Calculated properties

* CsLaS$_{2}$ in R$\bar{3}$m, No. 166: r2SCAN+rVV10 volume per atom 32.3 Å³/atom
* Cu$_{3}$(TeO$_{3}$)$_{2}$Br$_{2}$ in C2/m, No. 12: r2SCAN+rVV10 magnetic moment per atom 0.00 μB per atom
* Co$_{2}$O$_{2}$(OH)$_{2}$·H$_{2}$O in P1, No. 1: r2SCAN+rVV10 magnetic moment per atom 0.00 μB per atom
* As2S3 in Cm: DFT-HSE06 theoretical minimum direct band gap 2.52 eV; vs experimental value: As2S3 (phase not stated): smallest direct gap = 2.9 eV (single crystal, optical absorption and reflectivity)
* AgPdF$_{4}$ in C2/m, No. 12: DFT-r2SCAN E$_{f}$ -1.40 eV atom⁻¹
* La$_{2}$Ni$_{5}$Os$_{2}$B$_{6}$ in C2/m, No. 12: DFT-PBE E$_{f}$ -0.29 eV atom⁻¹
* CrB-type NbB in Cmcm, No. 63: BEEF-vdW ρ$_{calc}$ 7.50 g/cm³, Fermi-level density of states 0.25 per eV per atom; vs experimental value: density = 7.6 g/cm³ (orthorhombic, theoretical density)
* Mn3Si3B2O12 in Ia-3d: r2SCAN+U theoretical minimum direct band gap 4.26 eV
* YAu$_{2}$Cd in Fm$\bar{3}$m, No. 225: DFT-r2SCAN elastic shear modulus 21 GPa, modulus of elasticity 58 GPa
* RbAuBrCl$_{2}$ in I4/mmm, No. 139: HSEsol volume per atom 30.4 Å³/atom
* LiMnNbO$_{4}$ in Imma, No. 74: r2SCAN+U minimum of the donor d character at the valence band edge and the acceptor d character at the conduction band edge 44 %
* Tl$_{2}$SnTe$_{2}$ in P$\bar{3}$m1, No. 164: r2SCAN+rVV10 elastic shear modulus 13.4 GPa, modulus of elasticity 34.3 GPa
* AgKRbF6 in Cm: DFT-r2SCAN maximum local moment m$_{max}$ 0.37 μ_B, J$_{s}$ 0.00 T, min(E$_{non}$-FM) − E$_{FM}$ -2 meV per magnetic atom
* CuSi2P3 in Imm2: DFT-PBE theoretical E$_{gap}$ 0.00 eV
* Cs2MnRhH6 in C2/m: DFT-r2SCAN ρ$_{calc}$ 3.98 g/cm³, crystal binding energy relative to isolated atoms 2.68 eV atom⁻¹
* LiYSe$_{2}$ in I4$_{1}$/amd, No. 141: r2SCAN+D4 E$_{f}$ -1.95 eV atom⁻¹